Computed values

vdW-DF-cx gives a neutral O vacancy (site 4 of 4) in α-NbO2 [I41/a] (48-atom cell, Nb-rich) (remark: doubtful: it includes the strain energy of another functional's geometry) an E_form of 2.06 eV.
DFT (LDA) predicts that the neutral Mg vacancy (V_Mg) (9-fold site) in BaMg5Ga2 [No. 71] (32-atom simulation cell, with respect to the elemental phases) (remark: doubtful: it includes the strain energy of another functional's geometry) has an E_form of 1.39 eV.
hybrid DFT (HSE06) gives the neutral Te vacancy (V_Te) (next to 3 Mg and 1 Zn) in MgZn2Se2Te [No. 156] (48-atom simulation cell, with respect to the elemental phases) an E_form of 2.94 eV.
MS-B86bl predicts that the neutral S vacancy (V_S) (site 2 of 3) in Sc8P3S4 [No. 12] (30-atom simulation cell, with respect to the elemental phases) (remark: doubtful: it includes the strain energy of another functional's geometry) has an E_form of 4.50 eV.
hybrid DFT (HSE06) predicts that a neutral Mn antisite on the Ca site (Mn_Ca) in CaMnF6 [No. 148] (32-atom simulation cell, with respect to the elemental phases) (remark: doubtful: it includes the strain energy of another functional's geometry) has an E_form of 3.87 eV.
DFT (r2SCAN) predicts that a neutral Ir-on-Te antisite in IrAsTe [Pmn21] (24-atom cell, from the pure elements) has an E_form of 2.93 eV.
DFT-PBEsol predicts that a neutral N interstitial (N_i) in HfCrAl4 [No. 51] (24-atom simulation cell, with respect to the elemental phases) has an E_form of -1.32 eV.
r²SCAN+D3(BJ) gives a neutral As vacancy (site 1 of 3) in Ga4BAs3Sb2 [R3m] (40-atom cell, from the pure elements) (remark: doubtful: it includes the strain energy of another functional's geometry) an E_form of 2.53 eV.
DFT-PBEsol predicts that a neutral Cu antisite on the Ge site (Cu_Ge) (4-fold site) in Ba2Cu4SnGe3 [No. 115] (30-atom simulation cell, with respect to the elemental phases) (remark: doubtful: it relaxed to a cell whose proportions differ from the given one's by over 8%) has an E_form of 0.76 eV.
DFT (LDA) predicts that the neutral Ca vacancy (V_Ca) (site 2 of 5) in SrCa11 [No. 123] (strontium-rich, 24 atoms/cell) (remark: doubtful: it includes the strain energy of another functional's geometry) has an E_form of 1.79 eV.
SevenNet-l3i5 (machine-learned potential) predicts that a neutral Ni interstitial in SrMg11Ni [P-1] (26-atom cell, from the pure elements) has an E_form of 0.06 eV.
hybrid DFT (HSE06) predicts that the neutral Si vacancy (V_Si) in ZrPtSi [No. 186] (36-atom simulation cell, with respect to the elemental phases) (remark: doubtful: it includes the strain energy of another functional's geometry) has an E_form of 3.23 eV.
DFT (r2SCAN) predicts that a neutral O vacancy (next to 2 Cd and 4 Mg) in MgCdO2 [Pmmn] (32-atom cell, from the pure elements) has an E_form of 4.77 eV.
DFT-PBEsol predicts that a neutral H interstitial (H_i) in Y5S6 [No. 12] (sulfur-rich, 33 atoms/cell) has an E_form of 0.26 eV.
SevenNet-l3i5 (machine-learned potential) gives the neutral K vacancy (V_K) (14-fold site) in K3Cu3P2 [No. 166] (32-atom simulation cell, with respect to the elemental phases) an E_form of 0.69 eV.
hybrid DFT (HSE06) gives a neutral C interstitial (C_i) in HfTi3C2 [No. 194] (48-atom simulation cell, with respect to the elemental phases) (remark: doubtful: it includes the strain energy of another functional's geometry) an E_form of -2.36 eV.
PET-MAD-S 1.6 (machine-learned potential) gives a neutral Zr antisite on the Pd site (Zr_Pd) (site 1 of 4) in YZr2Pd9 [No. 123] (24-atom simulation cell, with respect to the elemental phases) an E_form of 2.87 eV.
MACE-MPA-0 (machine-learned potential) gives a neutral Sn antisite on the Se site (Sn_Se) (site 4 of 4) in Pb7SnSe8 [No. 2] (32-atom simulation cell, with respect to the elemental phases) an E_form of 2.19 eV.
r²SCAN+D3(BJ) predicts that the neutral Ge vacancy (V_Ge) (next to 3 As and 1 Ge) in Ge3As2P [No. 12] (36-atom simulation cell, with respect to the elemental phases) (remark: doubtful: the cell, or its vacuum, may be too small for this result) has an E_form of 2.86 eV.
MACE-MPA-0 (machine-learned potential) gives a neutral Hg antisite on the Mg site (Hg_Mg) in MgHgSe2 [No. 122] (32-atom simulation cell, with respect to the elemental phases) an E_form of 2.13 eV.
DFT (LDA) gives a neutral Zn antisite on the Al site (Zn_Al) in Mg3ZnAl3Ge2 [No. 157] (27-atom simulation cell, with respect to the elemental phases) (remark: doubtful: it includes the strain energy of another functional's geometry) an E_form of -0.05 eV.
DFT-PBEsol gives a neutral Sb vacancy in Al8P3As4Sb [Pm] (64-atom cell, from the pure elements) an E_form of 2.33 eV.
DFT-PBEsol gives the neutral Pt vacancy (V_Pt) (14-fold site) in Sc4Pt3Ag [No. 166] (32-atom simulation cell, with respect to the elemental phases) an E_form of 2.71 eV.
DFT (r2SCAN) predicts that a neutral Pt vacancy (site 1 of 2) in TaPt [Pmma] (24-atom cell, Ta-rich) has an E_form of 2.18 eV.